Computed values

When Al on Y's site next to interstitial O in cubic Y2O3 [Ia-3] (charge +1, spin 1/2, on the Y site with 6 O at a mean 2.28 Å, about C1 symmetry, nucleus: O with 4 Y at 2.23 to 2.33 Å, 2.78 Å from the atom with the most spin) is calculated with PBEsol on HSE06 geometries (remark: this charge is never the stable one), the a_iso(¹⁷O) is -3.33 MHz, the uniaxial hyperfine constant b of the oxygen-17 nucleus (A∥ = a + 2b) is -8.53 MHz, the eQV_zz/h at the ¹⁷O nucleus is 0.62 MHz and the Voronoi atomic spin population ρ is 0.054 electrons.

When an Au atom occupying a Zr lattice site in monoclinic O2Zr (charge -2, spin 1/2, about C1 symmetry, nucleus: O with 3 Zr at 2.15 to 2.22 Å and 1 Au at 2.22 Å, 2.22 Å from the atom with the most spin) is calculated with PBEsol on HSE06 geometries, the a_iso(¹⁷O) is -64.2 MHz, the uniaxial hyperfine constant b of the oxygen-17 nucleus (A∥ = a + 2b) is -20.0 MHz, the eQV_zz/h at the ¹⁷O nucleus is -2.96 MHz and the Voronoi atomic spin population ρ is 0.129 electrons.

We ran PBEsol on HSE06 geometries on a S atom occupying an O lattice site neighboring a Sn atom occupying a Hf lattice site in baddeleyite-type HfO2 (charge +1, spin 1/2, on the O site with 3 Hf at a mean 2.08 Å, about C1 symmetry, nucleus: O with 2 Hf at 2.08 to 2.09 Å, 1 Sn at 2.22 Å and 1 S at 2.37 Å, 2.37 Å from the atom with the most spin) (remark: this charge is never the stable one) and found that its a_iso(¹⁷O) is -37.2 MHz, its uniaxial hyperfine constant b of the oxygen-17 nucleus (A∥ = a + 2b) is -48.9 MHz, its eQV_zz/h at the ¹⁷O nucleus is -3.63 MHz and its Voronoi atomic spin population ρ is 0.307 electrons.

When Y on Al's site next to interstitial O in α-Al2O3 [R-3c] (charge +1, spin 1/2, about C1 symmetry, nucleus: O with 1 O at 1.32 Å, 2 Al at 1.90 to 2.09 Å and 1 Y at 2.44 Å, 1.32 Å from the atom with the most spin) is calculated with DD-PBE0 on HSE06 geometries, the a_iso(¹⁷O) is -29.2 MHz, the uniaxial hyperfine constant b of the oxygen-17 nucleus (A∥ = a + 2b) is -55.6 MHz, the eQV_zz/h at the ¹⁷O nucleus is -15.0 MHz and the Voronoi atomic spin population ρ is 0.283 electrons.